First-principles data

La4Cu3MoO12 in P21/m by hybrid DFT (HSE06) -> size of the largest magnetic moment inside any copper atomic sphere 0.68 μ_B, size of the largest magnetic moment inside any oxygen atomic sphere 0.13 μ_B